Calculated properties

In-Ga-Zn oxide (amorphous, 4:1:1 metal atomic ratio), In atom (bonded to 5 O; 3.87 Å from the defect) at an O vacancy holding two H (charge 0; as two H on metals; the missing O was bonded to 4 In; nearest metals In at 2.1 Å, In at 2.2 Å, In at 2.3 Å, In at 2.4 Å and Ga at 3.2 Å) / r2SCAN meta-GGA (remark: not checked against measurements; a learned potential made the glass; with the core hole its sign may differ) / initial-state contribution to the In 1s binding energy shift from the average over In atoms in the defect-free film -0.16 eV / initial-state In 1s core-level shift (CLS) from the same atom's binding energy in the pristine structure -0.02 eV
amorphous In-Zn-O with In:Zn = 2:1, In atom (bonded to 5 O; 3.99 Å from the defect) at two interstitial H from a split H2 (charge 0; as one H on metal and a hydroxyl; the metals nearest to either H are Zn at 1.7 Å, In at 2.1 Å, In at 2.6 Å, In at 2.8 Å and In at 2.9 Å) / r2SCAN meta-GGA (remark: not checked against measurements; a learned potential made the glass; with the core hole its sign may differ) / initial-state contribution to the In 1s binding energy shift from the average over In atoms in the defect-free film -0.08 eV / initial-state In 1s core-level shift (CLS) from the same atom's binding energy in the pristine structure 0.05 eV
amorphous In-Ga oxide (In:Ga = 1:5), In atom (bonded to 6 O; 3.21 Å from the defect) at interstitial H (charge +1; as a hydroxyl; nearest metals Ga at 2.5 Å, In at 2.6 Å, Ga at 2.6 Å, In at 2.6 Å and Ga at 2.7 Å) / r2SCAN meta-GGA (remark: not checked against measurements; a learned potential made the glass; without the cell's charged background, about 0.2 eV higher per unit of positive charge; with the core hole its sign may differ) / initial-state contribution to the In 1s binding energy shift from the average over In atoms in the defect-free film 0.37 eV / initial-state In 1s core-level shift (CLS) from the same atom's binding energy in the pristine structure 0.12 eV
amorphous In-Zn-O with In:Zn = 5:1, In atom (bonded to 5 O; 3.71 Å from the defect) at an O vacancy (charge +2; the missing O was bonded to 3 In and 1 Zn; nearest metals Zn at 2.1 Å, In at 2.4 Å, In at 2.5 Å, In at 2.6 Å and In at 3.1 Å) / r2SCAN meta-GGA (remark: not checked against measurements; a learned potential made the glass; without the cell's charged background, about 0.2 eV higher per unit of positive charge; with the core hole its sign may differ) / initial-state contribution to the In 1s binding energy shift from the average over In atoms in the defect-free film 0.20 eV / initial-state In 1s core-level shift (CLS) from the same atom's binding energy in the pristine structure 0.13 eV
amorphous In2O3, In atom (bonded to 5 O; 3.13 Å from the defect) at an O vacancy holding one H (charge -1; as H on metal; the missing O was bonded to 4 In; nearest metals In at 1.9 Å, In at 2.2 Å, In at 2.4 Å, In at 2.4 Å and In at 3.4 Å) / r2SCAN meta-GGA (remark: not checked against measurements; a learned potential made the glass; it may ionize in a larger cell; metals trap two of the electrons, and in HSE06 such forms are almost never as stable as charge +1; includes a lasting rearrangement of the glass; without the cell's charged background, about 0.2 eV higher per unit of positive charge; with the core hole its sign may differ) / initial-state contribution to the In 1s binding energy shift from the average over In atoms in the defect-free film 0.19 eV / initial-state In 1s core-level shift (CLS) from the same atom's binding energy in the pristine structure 0.00 eV
In-Ga-Zn oxide (amorphous, 3:1:1 metal atomic ratio), In atom (bonded to 5 O; to 6 O without the defect; 2.25 Å from the defect) at an O vacancy (charge +2; the missing O was bonded to 2 In and 1 Ga; nearest metals Ga at 2.1 Å, In at 2.2 Å, In at 2.3 Å, In at 3.2 Å and Zn at 3.3 Å) / r2SCAN meta-GGA (remark: not checked against measurements; a learned potential made the glass; includes a lasting rearrangement of the glass; without the cell's charged background, about 0.2 eV higher per unit of positive charge; with the core hole its sign may differ) / initial-state contribution to the In 1s binding energy shift from the average over In atoms in the defect-free film -0.03 eV / initial-state In 1s core-level shift (CLS) from the same atom's binding energy in the pristine structure 0.30 eV
amorphous In-Ga-O with In:Ga = 1:2, In atom (bonded to 5 O; 2.99 Å from the defect) at interstitial H (charge -1; as a hydroxyl; nearest metals Ga at 2.5 Å, Ga at 2.6 Å, In at 2.8 Å, In at 3.0 Å and In at 3.1 Å) / r2SCAN meta-GGA (remark: not checked against measurements; a learned potential made the glass; metals trap two of the electrons, and in HSE06 such forms are almost never as stable as charge +1; includes a lasting rearrangement of the glass; without the cell's charged background, about 0.2 eV higher per unit of positive charge; with the core hole its sign may differ) / initial-state contribution to the In 1s binding energy shift from the average over In atoms in the defect-free film -0.12 eV / initial-state In 1s core-level shift (CLS) from the same atom's binding energy in the pristine structure 0.19 eV
amorphous In-Ga oxide (In:Ga = 2:1), In atom (bonded to 5 O; 3.60 Å from the defect) at interstitial H (charge -1; as a hydroxyl; nearest metals In at 2.8 Å, In at 2.8 Å, In at 3.0 Å, In at 3.0 Å and In at 3.2 Å) / r2SCAN meta-GGA (remark: not checked against measurements; a learned potential made the glass; metals trap two of the electrons, and in HSE06 such forms are almost never as stable as charge +1; includes a lasting rearrangement of the glass; without the cell's charged background, about 0.2 eV higher per unit of positive charge; with the core hole its sign may differ) / initial-state contribution to the In 1s binding energy shift from the average over In atoms in the defect-free film -0.45 eV / initial-state In 1s core-level shift (CLS) from the same atom's binding energy in the pristine structure -0.06 eV
amorphous In-Ga-O with In:Ga = 1:1, In atom (bonded to 6 O; 2.94 Å from the defect) at an O vacancy holding two H (charge +2; as one H on metal and a hydroxyl; the missing O was bonded to 3 Ga; nearest metals Ga at 1.9 Å, Ga at 2.0 Å, Ga at 2.4 Å, In at 3.3 Å and Ga at 3.3 Å) / r2SCAN meta-GGA (remark: not checked against measurements; a learned potential made the glass; without the cell's charged background, about 0.2 eV higher per unit of positive charge; with the core hole its sign may differ) / initial-state contribution to the In 1s binding energy shift from the average over In atoms in the defect-free film -0.41 eV / initial-state In 1s core-level shift (CLS) from the same atom's binding energy in the pristine structure 0.16 eV
In-Ga-Zn oxide (amorphous, 2:1:3 metal atomic ratio), In atom (bonded to 6 O; 3.98 Å from the defect) at an O vacancy holding one H (charge -1; as H on metal; the missing O was bonded to 2 In and 1 Ga; nearest metals In at 1.9 Å, Ga at 1.9 Å, In at 2.4 Å, Zn at 2.6 Å and Zn at 3.3 Å) / r2SCAN meta-GGA (remark: not checked against measurements; a learned potential made the glass; it may ionize in a larger cell; metals trap two of the electrons, and in HSE06 such forms are almost never as stable as charge +1; without the cell's charged background, about 0.2 eV higher per unit of positive charge; with the core hole its sign may differ) / initial-state contribution to the In 1s binding energy shift from the average over In atoms in the defect-free film 0.14 eV / initial-state In 1s core-level shift (CLS) from the same atom's binding energy in the pristine structure 0.01 eV